Simulation summary

r2SCAN meta-GGA predicts that TiAuB (Cmcm) has a small-sphere absorption in water over the 400–700 nm range of 14 μm²/μm³ and a small-sphere absorption in water over the 700–1350 nm range of 5.6 μm²/μm³.
r2SCAN meta-GGA gives Ca2InAl (Amm2) a small-sphere absorption in water over the 400–700 nm range of 28 μm²/μm³ and a small-sphere absorption in water over the 700–1350 nm range of 4.0 μm²/μm³.
r2SCAN+rVV10 predicts that In4BiTe2 (C2/m) has a small-sphere absorption in water over the 400–700 nm range of 15 μm²/μm³ and a small-sphere absorption in water over the 700–1350 nm range of 6.6 μm²/μm³.
r2SCAN meta-GGA predicts that MoAuAl2 (P4/mmm) has a small-sphere absorption in water over the 400–700 nm range of 13 μm²/μm³ and a small-sphere absorption in water over the 700–1350 nm range of 6.0 μm²/μm³.